Simulation summary

Q: What does r²SCAN give for LaAlO3 in I4/mcm (plane: (0 0 1), along: 4 1 0)?
A: The ideal shear strength is 28.3 GPa and the shear strain at the peak stress is 25 %.

Task: estimate the r2SCAN+rVV10 result for Rh$_2$Si$_2$Se in Pbcn, #60.
Answer: formation energy -0.42 eV/atom

Q: What does r2SCAN+rVV10 give for BiGeSe$_4$ in C2/m, #12?
A: The formation energy is -0.25 eV/atom.

Task: estimate the r²SCAN result for a (0 0 1) slab of VCrGaN in Pnma, #62.
Answer: surface energy 1.54 J/m2

Q: What does r²SCAN give for SrZn$_2$MoN$_4$ in I-42d, #122?
A: The net magnetic moment is 0.00 μB/atom.

Task: estimate the r²SCAN result for BaCo$_4$N$_2$ in I-4m2, #119.
Answer: volume 18.2 Å³/atom

Task: estimate the r2SCAN+rVV10 result for Ga$_2$SnTe in R3m, #160.
Answer: bulk modulus 45 GPa

Q: What does HSE give for pyrite-type GeO$_2$?
A: The net magnetic moment is 0.00 μB/atom.

Task: estimate the r2SCAN+rVV10 result for Cd$_2$Zn$_5$Fe$_2$S$_{10}$ in P-4, #81.
Answer: density 4.13 g/cm³, energy above competing phases 43 meV/atom and cohesive energy 3.50 eV/atom

Task: estimate the r²SCAN result for CoPt$_2$ in Immm, #71.
Answer: largest atomic moment 2.21 μB, magnetisation 0.76 T, size of the spin polarisation at Fermi level 29 % and lead of parallel spins over the best other order 64 meV per magnetic atom

Task: estimate the r²SCAN result for Ba4CuInBi4 in Amm2.
Answer: net magnetic moment 0.00 μB/atom

Q: What does r2SCAN+rVV10 give for TaMnFe$_3$Ge in P6$_3$mc, #186?
A: The density is 10.18 g/cm³, the energy above competing phases is -30 meV/atom, the cohesive energy is 5.32 eV/atom and the states at Fermi level is 0.41 per eV per atom.